{"formula": "F elimination from adsorbed MoF5 to adsorbed MoF4 on Si-terminated Mo3Si(110) already carrying 14.8 F/nm²", "case": "cell cross-section 1.35 nm^2", "xc": "r2SCAN+rVV10//rev-vdW-DF2", "remark": "the same calculation in rev-vdW-DF2 missed its lab check on clean surfaces' barriers; the surface itself rearranges; an adsorbed state may be short-lived; the layer has a lower arrangement that the search missed; the layer rearranges into a higher form than its reference, and a lower one may exist; may include a further rebuilding of the surface; only an estimate, as no saddle converged", "activation barrier from the adsorbed reactant [eV]": 1.41}
{"formula": "the aqueous cleavage of the In-O bond of In(OH)2(H2O)-OIn(OH)2(H2O) (a cluster model of In2O3) by HF with H3O⁺", "case": "3 further explicit waters, etchant at 1 mol/L, its parts already together, a path on which the metal first binds the new group", "xc": "LC-ωPBE-D3(BJ)/SMD//B3LYP-D4", "remark": "this method missed its lab check; a structure keeps a stray imaginary mode; includes the metal's uptake of water; the metal may hold too few waters; forms with a further bridge, which can be much lower, were left out", "Gibbs energy of the first intermediate relative to the separated reactants (with the bond whole and a new group other than water on the metal, 25 °C) [kJ/mol]": -140.0}
{"formula": "gas-phase Ir(Me-amd)(CO)2 + O -> Ir(CH3NC(CH3)NCH2)(CO)2 + OH", "case": "Me-amd: N,N'-dimethylacetamidinate", "xc": "transition-state theory with Eckart tunneling on ωB97M-V//ωB97X-D3(BJ)", "remark": "not checked against measurements; in ωB97M-V at 300 °C it's limited by collisions, so only an upper bound; overstated, as the saddle lies below the reactants; the pair may be trapped as a complex", "log10 of the reaction probability per collision (100 °C, high-pressure limit)": 0.0, "log10 of the reaction probability per collision (200 °C, high-pressure limit)": 0.0, "log10 of the reaction probability per collision (300 °C, high-pressure limit)": -0.1, "log10 of the reaction probability per collision (400 °C, high-pressure limit)": -0.4}
{"formula": "dissociation of adsorbed H2 into 2 H adatoms on Mo(110) with PF3 preadsorbed at 3.6 nm⁻²", "case": "cell cross-section 1.12 nm^2", "xc": "rev-vdW-DF2", "remark": "this method missed its lab check on clean surfaces' barriers; any barrier to entering the layer is left out", "energy of the transition state relative to the gas-phase reactant [eV]": -0.36}
{"formula": "cubic Co", "sg": "Fm-3m, no. 225", "case": "foreign Cu atom on the (111) crystal face, unreconstructed stepped (332) surface, 11.3 Å wide terraces, close-packed B steps with triangular microfacets, one first-layer Co at the step bottom replaced by Cu every 7.3 Å along the step", "xc": "PBEsol", "height above the unrelaxed step edge [Å]": -1.95, "offset from the unrelaxed step edge towards the lower terrace [Å]": 0.77, "shortest Cu-Co distance [Å]": 2.41}
{"formula": "gas-phase ligand-exchange reaction GaH(C2H5)2 + SiH4 → GaH2(C2H5) + SiH3CH2CH3", "xc": "ωB97X-D3(BJ)", "activation entropy at 298 K and 1 bar (from separated reactants, singlet path) [J/(mol K)]": -170.2, "zero-point contribution to the activation enthalpy (from separated reactants, singlet path) [kJ/mol]": 13.4}
{"formula": "Cu(hfac)(vtms) adsorbed on Al/Cu-terminated η2-CuAl(001) (axes b < c < a)", "case": "hfac: hexafluoroacetylacetonate, vtms: vinyltrimethylsilane, SiC5H12", "xc": "rev-vdW-DF2", "shortest bond from adsorbate Cu to surface Cu [Å]": 2.49, "shortest bond from adsorbate Cu to surface Al [Å]": 2.61, "shortest bond from adsorbate O to surface Al [Å]": 1.78, "shortest bond from adsorbate C to surface Al [Å]": 2.17, "longest Cu-C bond length within the adsorbate [Å]": 2.22, "longest C-C bond length within the adsorbate [Å]": 1.53}
{"formula": "neutral loss of CO on electron ionization of gaseous Cr(CO)4(N2) (products: Cr(CO)3(N2)⁺ + CO + 2 e⁻)", "xc": "B2GP-PLYP-D3(BJ)//ωB97X-D3(BJ)", "remark": "this method's mean absolute error is over its lab check's limit", "thermochemical threshold energy at 0 K [eV]": 9.30}
{"formula": "zinc blende GaP", "sg": "F-43m, no. 216", "case": "Ga on the P site, charge -1, spin 1/2, about Cs symmetry, nucleus: P with 4 Ga at 2.35 to 2.41 Å, 3.78 Å from the atom with the most spin, mean of 2 alike", "xc": "r2SCAN on HSE06 geometries", "net spin on the atom (in its Voronoi cell) [electrons]": 0.046}
{"formula": "initially bare α-Al2O3(0001), after adsorbing 2.9 HF per nm²", "case": "removal of one surface atom as H2O(g), 1.37 nm² cell", "xc": "rev-vdW-DF2//r2SCAN+rVV10", "remark": "not checked against measurements; an upper bound", "removal energy (at the easiest site found, with any ligands taken from the surface) [eV]": 2.63}
{"formula": "wurtzite AlN", "sg": "P63mc", "case": "Sn on Al's site, charge +1", "xc": "PBEsol (partly with r2SCAN force constants) + T-matrix", "remark": "not checked against measurements; the defect's scattering is probably a little low; a charged defect's resonance can depend on the cell's size", "lowest resonant phonon-scattering frequency (sharp or broad, from the scattering phase shifts) [THz]": 4.0}
{"formula": "HfO2(-111) (monoclinic, hydroxylated, 2.3 terminal OH nm⁻² + 2.3 bridging OH nm⁻²)", "case": "surface Hf atom (bonded to 6 O, and to F of the adsorbate; 1.5 Å below the adsorbate-free surface's top heavy atom) beside reacted SF4 (split into F3S (on O) and F (on Hf)), at a coverage of 0.76/nm²", "xc": "r2SCAN ΔSCF on r2SCAN+rVV10 geometries", "remark": "its lab check passed, but had no case like this; its calibration, in a metal, may not carry over; other products may be lower; less sure for a transition metal in a compound", "core-level Hf 4f7/2 binding energy (from the vacuum level of the adsorbate-free surface, calibrated to one measured line) [eV]": 21.38}
{"formula": "clean (-111) facet of m-ZrO2", "case": "band of the antisymmetric deformation of CH3 bonded to Si (mixed with the antisymmetric deformation of CH3 bonded to N; 7 modes per cell) at the reacting site after the step SiMe3(NMe2) → SiMe3* + NMe2*, supercell cross-section 1.3 nm²", "xc": "PBEsol", "remark": "not checked against measurements; the product may have lower forms; rough, from few k-points", "infrared intensity (per cell, summed over both in-plane directions) [km/mol]": 25}
{"formula": "scission of the silicon–oxygen bond of Si(OH)3-OB(OH)2, a cluster model of borosilicate glass, by HF plus H3PO4 in water", "case": "with 3 extra waters treated explicitly, 1 mol L⁻¹ preassembled etchant, via an associative path other than the lowest path identified", "xc": "ωB97M-V/SMD//B3LYP-D4", "remark": "this method missed its lab check", "Gibbs energy barrier at 25 °C (largest rise from the reactants or any minimum reached first) [kJ/mol]": 66.2}
{"formula": "a-InGaO (In:Ga = 1:1)", "case": "O atom (bonded to 2 In and 1 Ga; 1.66 Å from the defect) at interstitial H (charge +1; as a hydroxyl; nearest metals In at 2.4 Å, Ga at 2.4 Å, Ga at 2.5 Å, In at 2.6 Å and In at 3.8 Å)", "xc": "r2SCAN", "remark": "such values missed their lab check; a learned potential made the glass; the sign means little, as η is near 1", "quadrupole coupling C_Q of ¹⁷O [MHz]": -4.00, "field-gradient asymmetry η": 0.95}
{"formula": "H2* → 2 H* on Me-amd-precovered Rh(111) (2.5 Me-amd nm⁻²)", "case": "1.57 nm² cell, Me-amd: N,N'-dimethylacetamidinate", "xc": "rev-vdW-DF2", "remark": "this method missed its lab check on clean surfaces' barriers; it may split as it lands", "activation barrier from the adsorbed reactant [eV]": 0.01}
{"formula": "initially bare Ir(111), after adsorbing 11.8 O per nm²", "case": "reaction 1/2 O2(g) → O(surface), 0.76 nm² cell", "xc": "rev-vdW-DF2//r2SCAN+rVV10", "remark": "r2SCAN+rVV10 missed its lab check; a rebuilt layer, which a real surface needn't reach", "mean reaction energy (from zero up to this coverage) [eV]": -1.44, "mean reaction energy (from 7.9 per nm² up to this coverage) [eV]": -0.89}
{"formula": "Re", "sg": "P63/mmc", "case": "cleavage on the (10-10) plane, cut between atomic planes 1.59 Å apart", "xc": "r2SCAN", "remark": "in r2SCAN the structure is unstable, or nearly so, even before it's strained", "density of broken bonds [per nm²]": 48.8, "longitudinal elastic stiffness along the plane's normal [GPa]": 645}
{"formula": "amorphous SiO2 with 1.4 free OH per nm²", "case": "etch step (*O)2SiF2 + HF(g) + NH3(g) → (*O)SiF3 + *OH + NH3(g) (HF breaking the Si-O back bond, with NH3 as the proton's relay; once the site has reacted with 1 HF), at the Si that starts bonded to F at 1.58, F at 1.58, O at 1.59 and O at 1.60 Å, whose 1.60 Å bond breaks, 1.45 nm² cell", "xc": "r2SCAN+rVV10", "remark": "not checked against measurements; one patch of a glass that a learned potential made; one site of one small amorphous model; the surface is metastable, as it has a lower form", "reaction energy (from the separated reactants to the separated products) [eV]": -0.42, "reaction energy (from the separated reactants to the separated products, at the best site found) [eV]": -0.57, "reaction energy (from the separated reactants to the adsorbed products, before desorption) [eV]": -1.12}
{"formula": "a single Mn adatom at an A step (with a square microfacet) of Au(111)", "xc": "transition-state theory on PBEsol with r2SCAN+rVV10's prefactor", "remark": "the same calculation in r2SCAN+rVV10 missed its lab check on barriers; the prefactor is assumed, and may be tenfold off; only a scale, as the barrier is under 3 kT", "rate per path of descending the step by exchange (25 °C) [s⁻¹]": 2.1e+11, "rate per path of descending the step by exchange (100 °C) [s⁻¹]": 3.1e+11, "rate per path of descending the step by exchange (250 °C) [s⁻¹]": 4.9e+11, "rate per path of descending the step by exchange (400 °C) [s⁻¹]": 6.3e+11}
{"formula": "bare W(110)", "case": "surface W atom (bonded to 10 W, and to N and C of the adsorbate; 0.1 Å above the adsorbate-free surface's top heavy atom) beside reacted SiH2(NEt2)2 (split into C8H21N2Si (on W) and H (on W)), coverage 0.67 per nm²", "xc": "RPBE ΔSCF on r2SCAN+rVV10 geometries", "remark": "its lab check passed, but had no case like this; other products may be lower", "core-level W 4f7/2 binding energy (from the Fermi level, calibrated to one measured line) [eV]": 31.42, "core-level W 4f7/2 binding-energy shift (relative to the substrate's own line) [eV]": 0.03}
{"formula": "rutile GeO2", "case": "W-for-Ge substitution, q = +2, without phonon-carrier scattering, orientational average", "xc": "r2SCAN + T-matrix and Boltzmann transport", "remark": "this method missed its lab check on dopants that give free carriers; the defect's scattering is probably a little low", "lattice thermal conductivity at 300 K (1e17 defects/cm³) [W/(m K)]": 53.4, "lattice thermal conductivity at 300 K (1e18 defects/cm³) [W/(m K)]": 52.9, "lattice thermal conductivity at 300 K (1e19 defects/cm³) [W/(m K)]": 49.6, "lattice thermal conductivity at 300 K (1e20 defects/cm³) [W/(m K)]": 35.7, "lattice thermal conductivity at 300 K (1e21 defects/cm³) [W/(m K)]": 15.4}
{"formula": "a-GaZnO (Ga:Zn = 1:5)", "case": "O atom (bonded to 1 Ga and 3 Zn; to 3 Zn without the defect; 2.57 Å from the defect) at an O vacancy with one H 2.8 Å away (charge -1; as H on metal; the missing O was bonded to 1 Ga and 2 Zn; the metals nearest to the vacant site are Zn at 1.5 Å, Ga at 1.6 Å, Zn at 1.9 Å, Zn at 3.2 Å and Zn at 3.5 Å)", "xc": "HSE06 on r2SCAN geometries", "remark": "such values missed their lab check; a learned potential made the glass; metals trap two of the electrons, and in HSE06 such forms are almost never as stable as charge +1; the sign means little, as η is near 1", "quadrupole coupling C_Q of ¹⁷O [MHz]": 2.46}
{"formula": "alpha-GaN", "case": "Mn–Ge complex (Mn_Ga–Ge_Ga), charge +1, spin 2, about C1 symmetry, nucleus: Ga with 4 N at 1.93 to 1.95 Å, 3.21 Å from the atom with the most spin", "xc": "PBEsol on HSE06 geometries", "remark": "the isotropic part lacks core polarization", "isotropic ⁶⁹Ga hyperfine coupling a [MHz]": 19.7, "axial ⁶⁹Ga hyperfine coupling b (A∥ = a + 2b) [MHz]": 1.18}